Computed values

formula & case & functional & remark & result \\
\hline
methylated amorphous SiO2 (a model of SiOCH), with 2.8 Si-CH3 and 1.4 OH per nm², carrying the product of O-H* + Mo(MeCp)(CO)2(NO) → O-Mo(CO)2(NO)* + MeCpH & reaction Mo(CO)2(NO)* + H2 → MoH(CO)2(NO)* + H* (with that H on an atom that held the fragment), 1.45 nm² supercell, gas pressure 10 Pa & transition-state theory on HSE06-D3(BJ)//r²SCAN+rVV10 & not checked against measurements; one patch of a glass that a learned potential made; the slab may have a lower form; with estimated vibrations & log10 of the surface reaction rate constant relative to the adsorbed state, k in s⁻¹, T = 250 °C 4.1 \\
a-Si3N4 with an areal density of 4.3 per nm² for NH2 and 4.3 per nm² for NH & reaction N-H* + Hf(NMe2)4 → N-Hf(NMe2)3* + HNMe2 (Hf(NMe2)4 = tetrakis(dimethylamido)hafnium) at a full inhibitor layer of 1,2-ethanedithiol (bound by ethanedithiol + NH2* → C2H5S2* + NH3; 3.4 per nm²), less one molecule per cell,, supercell area of 1.16 nm² & r²SCAN+rVV10 & one patch of a glass that a learned potential made; the reference layer relaxed to a lower form; the slab has a lower form & shortest of 4 reacting H–N distances in the TS geometry 1.10 Å; rTS(H–N), longest of 4 reacting contacts 1.63 Å; smaller reactive Hf-N separation at the transition state 2.22 Å; reacting Hf-N distance at the transition state (longer of two) 2.65 Å \\
a-HfO2 with a surface OH coverage of 6.7 per nm² & H2O adsorbed on a full inhibitor layer of benzotriazole (bound by benzotriazole + OH* → C6H4N3* + H2O; 4.2 per nm²), supercell area of 1.19 nm² & r²SCAN+rVV10 & this method missed its lab check on layers' densities and losses; one patch of a glass that a learned potential made & adsorption energy of the intact molecule, negative when bound -1.08 eV \\
TiN(100) (clean surface) & reaction [C6H6N]* + Ru(acac)2(CO)2 → [C6H6N]Ru(acac)2(CO)* + CO (Ru(acac)2(CO)2 = bis(acetylacetonato)dicarbonylruthenium) at a full inhibitor layer of aniline (bound by aniline → C6H6N* + ½ H2; 4.5 per nm²), supercell area of 1.78 nm² & optB88-vdW//r²SCAN+rVV10 & not checked against measurements; from a constrained structure, not a true saddle & ETS − E(separated reactants) 5.28 eV; reaction barrier from the adsorbed state 6.09 eV \\